First-principles data

We ran rev-vdW-DF2 on the reaction RuCl2(CO)3* → RuCl2(CO)2* + CO* on Ru(0001) precovered with 7.9 NH per nm² (1.02 nm² cell) (remark: the barrier may be too high, as the path starts above the reactants' lowest state; the layer rearranges into a higher form than its reference, and a lower one may exist) and found that its Ru-C distance in the transition state (breaking bond) is 2.20 Å, its magnitude of the transition state's imaginary frequency (rigid slab) is 103 cm-1, its net Bader charge on the adsorbate in the transition state is -1.38 e and its zero-point correction to the forward barrier is -0.03 eV.